First-principles data

the L21 MnRh$_{2}$Al (110) surface (t$_{film}$ = 6.3 Å) was studied in optB86b-vdW (remark: doubtful), where its spin polarization ratio near the Fermi energy equals 37.62 %.